First-principles data

VFe3Co (P2_1/m) was studied in r²SCAN + SOC, where its orbital moments (spins along [−0.61 0 1], V) equals -0.028 μB and its orbital moments (spins along [−0.61 0 1], Co) equals 0.071 μB.
V4Fe (C2/m) was studied in r²SCAN + SOC, where its magnetic anisotropy constant equals 0.071 MJ/m³ and its magnetic anisotropy energy equals 0.0094 meV per magnetic atom.
Within DFT (r2SCAN), PtSi3As2 (P1) is found to have a rms displacement along one axis at 298 K (Pt) of 0.059 Å, a rms displacement along one axis at 298 K (Si) of 0.070 Å and a rms displacement along one axis at 298 K (As) of 0.067 Å.
Ag3AsSe4 (I-42m) was studied in HSE06 + SOC, where its undoped Seebeck coefficient with scattering by density of states (300 K) equals -928 μV/K, its undoped Seebeck coefficient with scattering by density of states (600 K) equals -444 μV/K and its undoped Seebeck coefficient with scattering by density of states (900 K) equals -281 μV/K.
melt-quenched amorphous Sb8Te82Se10 (at.%) was studied in DFT (r2SCAN), where its static dielectric constant equals 27.103.
Within r²SCAN+rVV10 with HSE06 band edges, a film of cubic Ir(110) on cubic Bi4Ge3O12(110) (remark: this method failed a lab check: a barrier's change between two metals on one substrate) is found to have an electron barrier of 2.12 eV.
Ca3IrN3 (Cmcm) was studied in DFT (r2SCAN), where its field gradient Vzz (Ir) equals 23.8 ×10²¹ V/m², its field gradient's asymmetry (Ir) equals 0.09, its quadrupole coupling size (Ir) equals 469 MHz and its highest NQR line (Ir) equals 235 MHz.
KLiBiF6 (P-31c) was studied in DFT (r2SCAN), where its hole mass (in the ab plane) equals 8.7 m_e.